DFT results

Formula & Space group & Functional & Colour CIELAB (L*) & Colour CIELAB (a*) & Colour CIELAB (b*) & Colour CIELAB (C*) \\
\hline
Y$_{3}$Te$_{4}$ & Pbam & r²SCAN+rVV10 & 60 & -5 & -9 & 10 \\
SnZn$_{3}$Sb$_{3}$ & R-3 & r²SCAN+rVV10 & 81 & 0.00 & -3 & 3 \\
Bi$_{2}$CaSr & P4/mmm & r²SCAN+rVV10 & 81 & 3 & 36 & 36 \\
PtRhY$_{2}$ & Amm2 & r2SCAN & 79 & 0.00 & -1 & 1 \\
Y2AgAl & P4/mmm & r2SCAN & 80 & -1 & 9 & 9 \\
Ni$_{6}$B$_{2}$As & Immm & r2SCAN & 79 & -1 & 6 & 6 \\
W & - & r2SCAN & 79 & -2 & 3 & 3 \\
Rh$_{2}$BaGeP & I4mm & r2SCAN & 72 & -2 & 8 & 8 \\
Al$_{5}$PtCa & P4/mmm & r2SCAN & 83 & -2 & 8 & 8 \\
PtLaGe$_{3}$ & P2/m & r2SCAN & 76 & 0.00 & 2 & 2 \\
Al$_{4}$Ag$_{8}$Sr & I4/mmm & r2SCAN & 85 & 2 & 2 & 3 \\
In$_{3}$Pt$_{2}$RhLa$_{3}$ & P-62m & r2SCAN & 75 & 6 & 3 & 7 \\
BiHf$_{5}$ & Cmmm & r2SCAN & 76 & 3 & 1 & 3 \\
Ti2TeSe3 & Pm & r²SCAN+rVV10 & 65 & 9 & 2 & 9 \\
Ga$_{4}$InMg & F-43m & r2SCAN & 96 & 0.00 & 0.00 & 0.00 \\
Zn$_{5}$MgSc$_{2}$ & Amm2 & r2SCAN & 79 & 3 & 3 & 4 \\
La3Ga2Ge3 & Cmcm & r2SCAN & 75 & 0.00 & -1 & 1 \\
Ir$_{2}$MnHf$_{3}$ & P4/mmm & r2SCAN & 75 & 1 & -2 & 2 \\
inverse perovskite Er3InN & - & r2SCAN & 78 & -2 & 5 & 5 \\
ZnIrNi$_{6}$ & P4/mmm & r2SCAN & 86 & 0.00 & 4 & 4 \\
BaAu2Zn5 & Immm & r2SCAN & 88 & -1 & 1 & 2 \\
Ga$_{2}$Nb$_{2}$Ti & P4/mbm & r2SCAN & 74 & 2 & -1 & 2 \\
SnMg$_{2}$SrGe & I4mm & r2SCAN & 77 & -2 & 3 & 4 \\
ZnKRb$_{2}$F$_{6}$ & I4/m & r2SCAN & 30 & 12 & -38 & 39 \\